Computed values

We ran DFT (r2SCAN) on tetragonal ordered Sc2Sn0.5Si0.5S in I-4m2, tetragonal and found that its mean atomic volume is 20.5 Å3/atom. We ran DFT (r2SCAN) on tetragonal Mn2NiGe in P4/mmm, tetragonal (remark: doubtful) and found that its ΔEf is -0.21 eV atom⁻¹.